Calculated properties

a photodiode's simulation (drift-diffusion, with HSE06's gap and AMSET on r2SCAN's bands) predicts that mercury gallium sulfide (Hg5Ga2S8) [I-4m2, tetragonal] has a photodiode cut-off frequency of 5.83 GHz, a bandwidth-efficiency product of 5.83 GHz, a saturation photocurrent density of 386.0 A/cm² and a quantum efficiency under 355 nm illumination of 100 %. a photodiode's simulation (drift-diffusion from r2SCAN+rVV10 and HSE06, with an input set by hand) predicts that ClSSr [Immm, orthorhombic] (wavelength: 355, thickness: 2000, diameter: 50, bias: 3, gap: HSE06, bands: semilocal, electron mobility: 2.5, hole mobility: 2.5, permittivity: 9) (remark: with an input set by hand) has a photodiode cut-off frequency of 0.19 GHz, a quantum efficiency under 355 nm illumination of 3 %, a bandwidth-efficiency product of 0.01 GHz and a saturation photocurrent density of 38.1 A/cm². a photodiode's simulation (drift-diffusion, with HSE06's gap and AMSET on r2SCAN's bands) gives BiScO4 [Cmmm] (wavelength: 580, thickness: 500, diameter: 5, bias: 0, gap: HSE06, bands: semilocal) a photodiode cut-off frequency of 5.81 GHz, a quantum efficiency under 580 nm illumination of 3 %, a bandwidth-efficiency product of 0.18 GHz and a saturation photocurrent density of 1814.8 A/cm². a photodiode's simulation (drift-diffusion, with HSE06's gap and AMSET on r2SCAN's bands) predicts that Ge3O8Zn2 [C2/m, monoclinic] (remark: for evenly absorbed light, since the calculation absorbs none) has a photodiode cut-off frequency of 0.51 GHz and a saturation photocurrent density of 125.2 A/cm². a photodiode's simulation (drift-diffusion, with HSE06's gap and AMSET on r2SCAN's bands) gives Sb4(P2Se6)3 [P21/c] (remark: for evenly absorbed light, since the calculation absorbs none) a photodiode cut-off frequency of 1.03 GHz and a saturation photocurrent density of 781.8 A/cm². a photodiode's simulation (drift-diffusion, with HSE06's gap and AMSET on r2SCAN's bands) gives scheelite-type O4RbRe a photodiode cut-off frequency of 0.26 GHz, a bandwidth-efficiency product of 0.26 GHz, a saturation photocurrent density of 17.4 A/cm² and a quantum efficiency under 193 nm illumination of 100 %. a photodiode's simulation (drift-diffusion, with HSE06's gap and AMSET on r2SCAN's bands) predicts that B2Na2O6Sn [R-3, rhombohedral] (remark: for evenly absorbed light, since the calculation absorbs none) has a photodiode cut-off frequency of 0.445 GHz and a saturation photocurrent density of 130.0 A/cm². a photodiode's simulation (drift-diffusion, with HSE06's gap and carriers and r2SCAN's spectrum) predicts that GeSi7 [P-43m, cubic] has a photodiode cut-off frequency of 127.52 GHz, a bandwidth-efficiency product of 8.14 GHz, a saturation photocurrent density of 55253.5 A/cm² and a quantum efficiency under 940 nm illumination of 6 %. a photodiode's simulation (drift-diffusion, with HSE06's gap and AMSET on r2SCAN's bands) predicts that NbS2BrCl [P-1] has a photodiode cut-off frequency of 0.86 GHz, a bandwidth-efficiency product of 0.86 GHz, a saturation photocurrent density of 34.0 A/cm² and a quantum efficiency under 355 nm illumination of 100 %. a photodiode's simulation (drift-diffusion, with HSE06's gap and AMSET on r2SCAN's bands) predicts that rubidium niobium chloride (Rb2Nb3Cl9) [C2/m, monoclinic] has a photodiode cut-off frequency of 0.01 GHz, a bandwidth-efficiency product of 0.01 GHz, a saturation photocurrent density of 0.7 A/cm² and a quantum efficiency under 355 nm illumination of 94 %. a photodiode's simulation (drift-diffusion, with HSE06's gap and AMSET on r2SCAN's bands) gives Cl2NbSSe [P-1, triclinic] a photodiode cut-off frequency of 0.91 GHz, a bandwidth-efficiency product of 0.91 GHz, a saturation photocurrent density of 41.0 A/cm² and a quantum efficiency under 355 nm illumination of 100 %. a photodiode's simulation (drift-diffusion from r2SCAN and HSE06, with an input set by hand) gives calcium tin oxide (Ca2SnO4) [Pbam, orthorhombic] (wavelength: 203, thickness: 2000, diameter: 50, bias: 3, gap: HSE06, bands: semilocal, shift: 1.24) (remark: with an input set by hand) a photodiode cut-off frequency of 6.45 GHz, a quantum efficiency under 203 nm illumination of 100 %, a bandwidth-efficiency product of 6.45 GHz and a saturation photocurrent density of 716.2 A/cm².